Computed values

Compound; Functional; Remark; Result
Ge on W's site in free-standing monolayer 2H-WS2; HSE06 hybrid DFT; "a lower bound, as the guest's own compounds aren't counted; not checked against measurements"; "neutral dopant formation energy in W-rich conditions with diamond-structure Ge as the dopant reference 5.71 eV; neutral dopant formation energy in S-rich conditions with diamond-structure Ge as the dopant reference 2.97 eV"
Sb on W's site in free-standing monolayer 2H-WSe2; r2SCAN+rVV10; not checked against measurements; formation energy when neutral (from solid Sb and bcc W) 4.64 eV
S vacancy filled by NH2 in a freestanding 2H-MoS2 monolayer; rev-vdW-DF2; not checked against measurements; formation energy when neutral (from N2 gas, H2 gas and α-S) 1.47 eV
Nb_Mo+V_Te defect complex in free-standing 2H-MoTe2 single layer; rev-vdW-DF2; "a lower bound, as the guest's own compounds aren't counted; not checked against measurements"; "E_form of the neutral defect, Mo-rich, Nb reference: bcc bulk 1.61 eV; E_form of the neutral defect, Te-rich, Nb reference: bcc bulk 1.35 eV"
Sn_N in free-standing monolayer h-BN; HSE06 hybrid DFT; "depends on the cell's size; not checked against measurements"; formation energy when neutral (from α-Sn and N2 gas) 8.62 eV